Task: estimate the r²SCAN+DMFT at 600 K result for AgZn3O4 (P42/mnm) (double counting: following, bands: r2scan, kelvin: 600).
Answer: magnetic ions' share of the states at the poorer edge of that gap 0.00 %

Q: What does PBEsol+DMFT at 600 K give for Co2Sr3O6 (Ccce, No. 68)?
A: The magnetic ions' share of the states at the poorer edge of that gap is 56 %.

Q: What does PBEsol+DMFT at 600 K give for MgNiO4B (P21/c, No. 14)?
A: The magnetic ions' share of the states at the poorer edge of that gap is 46 %.

Task: estimate the PBEsol+DMFT at 600 K result for Mo2O2BrCl5 (P21, No. 4).
Answer: magnetic ions' share of the states at the poorer edge of that gap 64 %

Task: estimate the PBEsol+DMFT at 600 K result for Fe4O7 (C2/c, No. 15) (double counting: following, bands: pbesol, kelvin: 600).
Answer: magnetic ions' share of the states at the poorer edge of that gap 32 %

Q: What does PBEsol+DMFT at 600 K give for MoCs2OCl5 (Cmcm, No. 63) (double counting: following, bands: pbesol, kelvin: 600)?
A: The magnetic ions' share of the states at the poorer edge of that gap is 68 %.

Q: What does PBEsol+DMFT at 600 K give for CrTiMoO6 (P42nm) (double counting: following, kelvin: 600)?
A: The magnetic ions' share of the states at the poorer edge of that gap is 68 %.

Task: estimate the r²SCAN+DMFT at 600 K result for GeVO4 (P-1, No. 2).
Answer: magnetic ions' share of the states at the poorer edge of that gap 83 %

Q: What does r²SCAN+DMFT at 600 K give for VBeS3 (C2221, No. 20) (double counting: following, bands: r2scan, kelvin: 600)?
A: The magnetic ions' share of the states at the poorer edge of that gap is 71 %.

Q: What does PBEsol+DMFT at 600 K give for Fe5O8 (P21/c, No. 14) (double counting: following, bands: pbesol, kelvin: 600)?
A: The magnetic ions' share of the states at the poorer edge of that gap is 11 %.